Rh substituting for Al at the Σ3 (111)[1-10] symmetric tilt grain boundary in CsCl-type RhAl, one antisite atom per 0.61 nm² | r2SCAN (remark: not checked against measurements; the fracture surfaces are metastable) | Rice-Wang change in the work of separation per antisite atom (negative if embrittling) (antisite atom left where the cleavage finds it): 0.28 eV | change in the work of separation per area (antisite atom left where the cleavage finds it): 0.07 J/m² | free-surface segregation energy from a substitutional site in bulk RhAl (negative if bound) (antisite atom left where the cleavage finds it): -0.22 eV
Ni substituting for Al at the Σ3 (111)[1$\bar{1}$0] symmetric tilt grain boundary in NiAl with the CsCl structure, boundary-plane supercell of 0.57 nm² containing one antisite atom | RPBE (remark: not checked against measurements) | Rice-Wang change in the work of separation per antisite atom (negative if embrittling) (antisite atom at its most stable site on either fracture surface): -0.19 eV
Si substituting for Mo at the coincidence interface of tetragonal MoSi2(110) with Ta-terminated WC-type TaN(0001), one antisite atom per 0.71 nm², matched at 4:9 surface cells, rotated by 0.1°, TaN strained by 2.8% and 2.5% | RPBE (remark: the same calculation in r2SCAN missed its lab check; an idealized interface, with no sites tried inside the TaN; the conductor would break within itself first) | Rice-Wang change in the work of separation per antisite atom (negative if embrittling) (antisite atom on the TaN fracture surface): -0.99 eV
Ru substituting for Al at the metastable form of the coincidence interface of RuAl(110) with O-terminated α-quartz SiO2(0001), antisite areal density 1/1.26 nm⁻², 10:6 coincidence-site supercell, twisted by 0°, with 1.1% and -1% strain on SiO$_{2}$ | r2SCAN (remark: this method missed its lab check; an idealized interface, with no sites tried inside the SiO2; the partner has distorted; the clean interface may be only metastable; the host has moments that may be an artifact; the interface was relaxed in a higher electronic state; the conductor would break within itself first; the fracture surfaces are metastable; the bare oxygen-rich face may have a lower form) | Rice-Wang change in the work of separation per antisite atom (negative if embrittling) (antisite atom on the RuAl fracture surface): 0.20 eV | change in the work of separation per area (antisite atom on the RuAl fracture surface): 0.03 J/m²
substitutional Ti on Si sites at the (011) twin boundary of C54-TiSi$_{2}$, one antisite atom per 1.13 nm², with a the shortest axis and c the longest | r2SCAN (remark: not checked against measurements; the fracture surfaces are metastable) | Rice-Wang change in the work of separation per antisite atom (negative if embrittling) (antisite atom at its most stable site on either fracture surface): -0.90 eV | change in the work of separation per area (antisite atom at its most stable site on either fracture surface): -0.13 J/m² | free-surface segregation energy from a substitutional site in bulk TiSi2 (negative if bound) (antisite atom at its most stable site on either fracture surface): -0.98 eV
Co substituting for Si at the coincidence interface of B20 CoSi(001) with Ti-terminated TiN(111), one antisite atom per 1.15 nm², matched at 6:15 surface cells, rotated by 0°, TiN strained by 1.5% and -2.4% | r2SCAN (remark: this method missed its lab check; an idealized interface, with no sites tried inside the TiN; the host has moments that may be an artifact; the interface was relaxed in a higher electronic state; the conductor would break within itself first) | Rice-Wang change in the work of separation per antisite atom (negative if embrittling) (antisite atom on the TiN fracture surface): 2.01 eV | change in the work of separation per area (antisite atom on the TiN fracture surface): 0.28 J/m²
Ru substituting for Al at the Σ3 (111)[1-10] symmetric tilt grain boundary in CsCl-type RuAl, one antisite atom per 0.62 nm² | r2SCAN (remark: not checked against measurements; the fracture surfaces are metastable) | Rice-Wang change in the work of separation per antisite atom (negative if embrittling) (antisite atom left where the cleavage finds it): 0.02 eV | change in the work of separation per area (antisite atom left where the cleavage finds it): 0.01 J/m² | free-surface segregation energy from a substitutional site in bulk RuAl (negative if bound) (antisite atom left where the cleavage finds it): -0.32 eV
Si on a Co site at the Σ5 (310)[001] symmetric tilt grain boundary of CaF2-type CoSi$_{2}$, boundary-plane supercell of 0.89 nm² containing one antisite atom | r2SCAN (remark: not checked against measurements; the host has moments that may be an artifact; the fracture surfaces are metastable) | Rice-Wang change in the work of separation per antisite atom (negative if embrittling) (antisite atom at its most stable site on either fracture surface): -0.99 eV | change in the work of separation per area (antisite atom at its most stable site on either fracture surface): -0.18 J/m² | free-surface segregation energy from a substitutional site in bulk CoSi2 (negative if bound) (antisite atom at its most stable site on either fracture surface): -2.23 eV
Si substituting for Mo at the coincidence interface of tetragonal MoSi2(110) with Ti(0001), 0.71 nm² per antisite atom, 4:9 coincidence of surface unit cells, 0.1° in-plane rotation, strain in Ti of 2.8% and 2.5% | r2SCAN (remark: this method missed its lab check; an idealized interface, with no sites tried inside the Ti; a lower, rearranged form isn't counted; the conductor would break within itself first) | Rice-Wang change in the work of separation per antisite atom (negative if embrittling) (antisite atom on the Ti fracture surface): 0.29 eV | change in the work of separation per area (antisite atom on the Ti fracture surface): 0.07 J/m²
Al occupying Sc sites at the coincidence-lattice interface of Al$_{3}$Sc(111) against N-terminated TaN(0001) (WC structure), antisite areal density 1/0.87 nm⁻², 1:4 coincidence-site supercell, twisted by 0°, with -1.6% and -1.6% strain on TaN | PBEsol (remark: the same calculation in r2SCAN missed its lab check; an idealized interface, with no sites tried inside the TaN; the conductor would break within itself first; the fracture surfaces are metastable) | Rice-Wang change in the work of separation per antisite atom (negative if embrittling) (antisite atom on the TaN fracture surface): -1.30 eV
Al-for-Sc substitution at the coincidence-type interphase boundary between (111)-oriented Al$_{3}$Sc and (0001)-oriented Ti, 0.87 nm² per antisite atom, 1:4 coincidence of surface unit cells, 0° in-plane rotation, strain in Ti of -1.6% and -1.6% | PBEsol (remark: the same calculation in r2SCAN missed its lab check; an idealized interface, with no sites tried inside the Ti; the conductor would break within itself first) | Rice-Wang change in the work of separation per antisite atom (negative if embrittling) (antisite atom on the Al3Sc fracture surface): 0.61 eV
Al substituting for Cu at the coincidence interface of Al-terminated θ-CuAl2(001) with two sheets of graphene, 3:20 surface-cell matching with a 15° twist, graphene strained in plane by 3.5% and -0.4%, one antisite per 1.08 nm² | rev-vdW-DF2 (remark: the same calculation in r2SCAN missed its lab check; an idealized interface, with no sites tried inside the graphene) | Rice-Wang change in the work of separation per antisite atom (negative if embrittling) (antisite atom on the CuAl2 fracture surface): 0.02 eV
Si substituting for Ni at the coincidence interface of Si-terminated NiSi2(111) with Si-terminated 3C-SiC(111), antisite areal density 1/1.13 nm⁻², 9:13 coincidence-site supercell, twisted by 13.9°, with 2.9% and 2.9% strain on SiC | RPBE (remark: the same calculation in r2SCAN missed its lab check; an idealized interface, with no sites tried inside the SiC; the conductor would break within itself first; includes a transfer of charge that parted faces wouldn't have) | Rice-Wang change in the work of separation per antisite atom (negative if embrittling) (antisite atom on the SiC fracture surface): -1.13 eV
Al substituting for Ru at the coincidence interface of RuAl(110) with Ta-terminated WC-type TaN(0001), one antisite atom per 1.51 nm², matched at 6:10 surface cells, rotated by 24.7°, TaN strained by 1.6% and -0.5% | r2SCAN (remark: this method missed its lab check; an idealized interface, with no sites tried inside the TaN; the host has moments that may be an artifact; the conductor would break within itself first) | Rice-Wang change in the work of separation per antisite atom (negative if embrittling) (antisite atom on the RuAl fracture surface): -1.25 eV | change in the work of separation per area (antisite atom on the RuAl fracture surface): -0.13 J/m²
Si substituting for Co at the coincidence interface of B20 CoSi(001) with two sheets of graphene, 4:15 surface-cell matching with a 15° twist, graphene strained in plane by 0.8% and -3%, one antisite per 0.77 nm² | RPBE+D4 (remark: the same calculation in r2SCAN missed its lab check; an idealized interface, with no sites tried inside the graphene; the interface was relaxed in a higher electronic state; the host has moments that may be an artifact) | Rice-Wang change in the work of separation per antisite atom (negative if embrittling) (antisite atom on the CoSi fracture surface): -0.20 eV
Al-for-Ru substitution at the CSL interface of RuAl(110) and TiN(111) (Ti-terminated), antisite areal density 1/1.64 nm⁻², 13:21 coincidence-site supercell, twisted by 11.3°, with 1.7% and -1.2% strain on TiN | PBEsol (remark: the same calculation in r2SCAN missed its lab check; an idealized interface, with no sites tried inside the TiN; the conductor would break within itself first) | Rice-Wang change in the work of separation per antisite atom (negative if embrittling) (antisite atom on the RuAl fracture surface): -0.98 eV
Al-site Sc at the Σ11 (113) symmetric grain boundary ([1$\bar{1}$0] tilt axis) of L12-type Al$_{3}$Sc, boundary-plane supercell of 1.11 nm² containing one antisite atom | r2SCAN (remark: not checked against measurements) | Rice-Wang change in the work of separation per antisite atom (negative if embrittling) (antisite atom at its most stable site on either fracture surface): -0.44 eV | change in the work of separation per area (antisite atom at its most stable site on either fracture surface): -0.06 J/m² | free-surface segregation energy from a substitutional site in bulk Al3Sc (negative if bound) (antisite atom at its most stable site on either fracture surface): -1.04 eV
Ru substituting for Al at the coincidence interface of RuAl(110) with Ti(0001), one antisite atom per 1.26 nm², matched at 10:18 surface cells, rotated by 5.3°, Ti strained by -2.2% and -4.2% | PBEsol (remark: the same calculation in r2SCAN missed its lab check; an idealized interface, with no sites tried inside the Ti; a lower structure may exist; a lower, rearranged form isn't counted; the conductor would break within itself first) | Rice-Wang change in the work of separation per antisite atom (negative if embrittling) (antisite atom on the RuAl fracture surface): 0.74 eV